DFT results

When Au₆CdPd (#139) is calculated with WC (remark: doubtful), the density of states within about 0.2 eV of the Fermi energy is 0.313 states/eV per atom.
We ran HSE06+D3(BJ) on Se₂Ti (#186) (-0.8% (0001) biaxial strain) and found that its density of states within about 0.2 eV of the Fermi energy is 0.210 states/eV per atom, its strain-induced change in total energy is 1.152 meV per atom and its average in-plane normal stress (+ tensile, − compressive) is -1.228 GPa.
When Ru2Co (P-62m) is calculated with DFT (r2SCAN), the density of states within about 0.2 eV of the Fermi energy is 1.164 states/eV per atom, the intraband plasma frequency ω_p (isotropic average) is 4.635 eV, the ω_p ∥ c is 5.441 eV, the directionally averaged resistivity–mean free path product is 8.442 10⁻¹⁶ Ω m², the (ρλ)_ab is 10.57 10⁻¹⁶ Ω m² and the ρλ product along [001] is 6.016 10⁻¹⁶ Ω m².
We ran DFT (r2SCAN) on AlMoNi (#187) and found that its density of states within about 0.2 eV of the Fermi energy is 0.919 states/eV per atom, its average electron speed at the Fermi level is 2.551 10⁵ m/s, its spin polarization ratio near the Fermi energy is 38.69 % and its maximum local spin moment is 0.491 Bohr magnetons.
When CoLaRh (#74) is calculated with HISS (remark: not the ground state), the density of states within about 0.2 eV of the Fermi energy is 0.350 states/eV per atom, the spin polarization ratio near the Fermi energy is -21.14 % and the maximum local spin moment is 2.008 Bohr magnetons.
When ordered Ta₁.₅Nb₀.₅WAg (#25) is calculated with OFR2, the density of states within about 0.2 eV of the Fermi energy is 0.877 states/eV per atom.
We ran AM05 on GaLa₃Zn₂ (#123) (-1.5% (100) biaxial strain) and found that its density of states within about 0.2 eV of the Fermi energy is 1.097 states/eV per atom.
When LaPt₂Y (#38) is calculated with DFT (r2SCAN), the density of states within about 0.2 eV of the Fermi energy is 0.651 states/eV per atom, the average electron speed at the Fermi level is 4.904 10⁵ m/s, the intraband plasma frequency ω_p (isotropic average) is 4.564 eV and the directionally averaged resistivity–mean free path product is 13.61 10⁻¹⁶ Ω m².